Computed values

1. VNbO4 [Cmmm], +1% [010] uniaxial strain: PBE DOS within ~0.2 eV of E_F 0.540 states/eV per atom, spin polarization near the Fermi level 83.13 %, largest atomic spin magnetic moment 1.596 μB, strain energy 0.940 meV per atom, σ (uniaxial, tension positive) 3.086 GPa
2. AuMnV2O7 [C2]: PBE mean bond length between the Mn site and its 6 nearest neighbours 2.050 Å
3. Eu2Zn5Sb [Cmcm]: PBE+U a-axis length 4.595 Å, b lattice parameter 16.87 Å, c-axis length 9.259 Å
4. TiNbN2 [C2/m], +0.75% uniaxial strain along [010]: PBEsol longest center-to-vertex distance in the N coordination polyhedron 2.193 Å, average transverse strain -0.212 %
5. SnSi2 [P3m1]: PBEsol a-axis length 4.107 Å, c-axis length 10.08 Å, calculated density 3.946 g cm⁻³, average nearest-neighbor distance ⟨d_NN⟩ 2.467 Å, minimum distance from Sn to any other atom 2.548 Å
6. CdZn4S5 [R3m]: r²SCAN volume 20.6 Å³/atom
7. NaBrF2 [R-3m]: PBE+SOC volume 19.5 Å³/atom
8. Mg14AlGa [P-6m2]: PBE E_f -0.01 eV/atom